| compound | system | method | remark | ⟨σ_ion v⟩ for Maxwellian electrons at kT_e = 2 eV [m³/s] | ⟨σ_ion v⟩ for Maxwellian electrons at kT_e = 3 eV [m³/s] | ⟨σ_ion v⟩ for Maxwellian electrons at kT_e = 5 eV [m³/s] | ⟨σ_ion v⟩ for Maxwellian electrons at kT_e = 10 eV [m³/s] |
|---|---|---|---|---|---|---|---|
| gaseous HfCl3(NH3) | name: amminetrichlorohafnium | binary-encounter-Bethe (BEB) theory on G0W0 levels//ωB97X-D3(BJ) | not checked against measurements | 9.2e-16 | 5.7e-15 | 3.1e-14 | 1.5e-13 |
| gaseous Mn(EtCp)2 | name: bis(ethylcyclopentadienyl)manganese | binary-encounter-Bethe (BEB) theory on G0W0 levels//ωB97X-D3(BJ) | not checked against measurements; a ground state's spin is unsure | 2.1e-15 | 1.2e-14 | 6.5e-14 | 3e-13 |
| gaseous AsO2F | name: fluorodioxoarsenic | binary-encounter-Bethe (BEB) theory on G0W0 levels//ωB97X-D3(BJ) | not checked against measurements | 4.2e-17 | 5.5e-16 | 5.1e-15 | 3.5e-14 |
| gaseous TaO(OH) | name: hydroxooxotantalum | binary-encounter-Bethe (BEB) theory on G0W0 levels//ωB97X-D3(BJ) | not checked against measurements; spin-contaminated | 7.5e-16 | 4e-15 | 1.8e-14 | 7.5e-14 |